First-principles data

Compound, Symmetry, Case, Theory, Atomic volume [Å3/atom]
orthorhombic Ag7In, Fmmm, -, PET-OMAD-S (machine-learned potential), 17.1
hexagonal Sc3CoCu2Al3, P-62m, -, AM05, 16.0
Sr2LaSnO, P4/mmm, -, HSE06, 26.5
Ti2Si2O7, C2/m, -, MACE-MPA-0 (machine-learned potential), 11.3
LaReIn5, P4/mmm, -, PBEsol, 24.0
rhombohedral Cu2Cr3SbS8, R-3m, -, r2SCAN+rVV10, 17.8
monoclinic SrCa3SiGe, Cm, -, r2SCAN, 29.2
monoclinic Cu2Te (copper(I) telluride), C2/m, -, vdW-DF3-opt2, 18.5
monoclinic Ag2CdSiSeTe3, Cm, "Cm chemical order, 50% hetero-pairs", HSE06, 30.1
hexagonal Ba4Pt2AuZn, P-6m2, -, PBEsol, 37.2
monoclinic C2H4N2Se2, P2_1/c, at 0.5 GPa, rVV10, 13.0
LaScAl2O6, P4/mmm, at 6 GPa, CHGNet 0.3.0 (machine-learned potential), 10.1